## Si3GeC2O2S2 (#1)
LAK results
remark: doubtful
harmonic mean of the directional hole effective masses: 2.801 m0

## ZnMgO2 (#8), V_O^{0} defect (site 2 of 8), 32-atom simulation cell, with respect to the elemental phases
PBE results
formation energy: 5.26 eV

## CSi7(010) slab (#8), 5.4 Å thick
WC results
calculated VBM–CBM gap: 0.00 eV

## BaSnZr2O6 (Pmm2), Bi substituting for Sn, 1 in 4
r²SCAN results
a-axis length: 4.186 Å
cell length b: 8.377 Å
lattice parameter c: 4.232 Å
mean distance between the dopant and its 4 nearest neighbours: 2.464 Å
relative variation of the volume per atom: 0.505 %